r2SCAN+D4 predicts that monoclinic SbSeCl (space group C2/m) has a theoretical direct gap Eg^dir of 1.53 eV.